Calculated properties

Si2SnGe (No. 157)
functional: PBE0
remark: doubtful: it includes the strain energy of another functional's geometry
mixing enthalpy with respect to P-6m2 SiGe and P-6m2 SiSn: 13.51 meV/atom